Simulation summary

Formula & Space group & Case & Method & Remark & Result & measured \\
\hline
Cr$_{2}$V$_{3}$ & I4/mmm & - & SevenNet-0 (machine-learned potential) & without LO-TO splitting & top zone-centre optical mode 258 cm-1 & - \\
Ca$_{2}$Ga$_{4}$SiZn$_{3}$ & C222 & Sn on the Ga site (site 3 of 3), site fraction 1/12 & r2SCAN+SOC & - & electronic density of states near the Fermi level (within about 0.4 eV) 0.246 states/eV per atom & - \\
LiNbO3-type zinc metatitanate & - & W on the Ti site, site fraction 1/8 & PBEsol & doubtful: two programs disagree under PBEsol & highest spin moment of any atom 0.833 μ_B & - \\
Fe$_{3}$Sc & R-3m & - & r2SCAN & - & electronic density of states near the Fermi level (within about 0.4 eV) 0.746 states/eV per atom; spin polarisation in the vicinity of the Fermi level -53.15 %; highest spin moment of any atom 2.637 μ_B & - \\
B$_{4}$Ca$_{2}$Ir$_{5}$ & Fmmm & - & PBEsol & - & electronic density of states near the Fermi level (within about 0.4 eV) 0.338 states/eV per atom & - \\
Ga$_{2}$MgPtSr & Imm2 & - & HSE06 & - & electronic density of states near the Fermi level (within about 0.2 eV) 0.453 states/eV per atom & - \\
Be$_{12}$Mo & I4/mmm & - & r2SCAN & - & unit-cell parameter a 7.208 angstrom; c-axis length 4.199 angstrom & a = 7.271, c = 4.234 Å (ThMn12 type, X-ray diffraction) \\
honeycomb layered Co$_{2}$Na$_{3}$O$_{6}$Sb & - & (010) slab, 4.5-Å-thick slab & r2SCAN+rVV10 & - & magnetic moment per atom 0.50 μB/atom & - \\